{"formula": "WSe₃", "sg": "Pm3̄m", "xc": "DFT (PBE)", "energy of formation [eV/atom]": 0.2}
{"formula": "GeZrO₄", "sg": "Cmmm", "xc": "LAK", "remark": "doubtful: it includes the strain energy of another functional's geometry", "energy of formation [eV/atom]": -2.8}
{"formula": "HfZr2TiS8", "sg": "P-42m", "xc": "MACE-MPA-0 (machine-learned potential)", "energy of formation [eV/atom]": -1.2}
{"formula": "CSi11", "sg": "P3m1", "xc": "DFT (PBEsol)", "energy of formation [eV/atom]": 0.2}
{"formula": "InBPAs", "sg": "R3m", "xc": "DFT (PBEsol)", "energy of formation [eV/atom]": 0.0}
{"formula": "TaWZr₂Si₄", "sg": "Pm", "xc": "DFT (LDA)", "energy of formation [eV/atom]": -0.6}
{"formula": "RuCuAl6", "sg": "P-6m2", "xc": "DFT (PBEsol)", "remark": "doubtful: it includes the strain energy of another functional's geometry", "energy of formation [eV/atom]": -0.2}
{"formula": "SnMg₂SiP₄", "sg": "I4̄", "xc": "DFT (PBEsol)", "energy of formation [eV/atom]": -0.4}
{"formula": "Zr₃HfS₂Se₆", "sg": "Pm", "xc": "r2SCAN+rVV10", "remark": "doubtful: it includes the strain energy of another functional's geometry", "energy of formation [eV/atom]": -1.6}
{"formula": "La2RuAlO6", "sg": "P4/mmm", "xc": "DFT (PBEsol)", "energy of formation [eV/atom]": -2.7}
{"formula": "SiO2", "sg": "Fd-3m", "xc": "DFT (PBEsol)", "energy of formation [eV/atom]": -2.9, "experiment": "formation enthalpy -216.1 kcal/mol (β-cristobalite, 298 K)"}
{"formula": "Zr4SiGe3", "sg": "Pmm2", "xc": "DFT (PBEsol)", "energy of formation [eV/atom]": -0.6}